When a free-standing [10-10] nanowire (d = 0.78 nm) of hexagonal Ti in P6_3/mmc (periodic cell containing 14 atoms) is calculated with r²SCAN (remark: partly reconstructed from the ideal cut; magnetic here, unlike the bulk, perhaps spuriously), the mean bond-length relaxation (d_relaxed − d_ideal)/d_ideal from the ideal cut is 1.1 % and the maximum wire width measured from nucleus to nucleus is 5.3 angstrom.

We ran DD-RSH-CAM on the Pd interstitial (Pd_i) in ZrHfO4 in P-1 (atomically ordered alloy) (remark: a lower state may be missing; less sure for a partly filled d or f shell; this method missed its lab check) and found that its E(3+/2+) - E_VBM is 0.79 eV, its E_CBM - E(3+/2+) is 5.73 eV, its E(2+/+) - E_VBM is 3.58 eV, its E_CBM - E(2+/+) is 2.94 eV, its E(+/0) - E_VBM is 4.03 eV and its E_CBM - E(+/0) is 2.49 eV.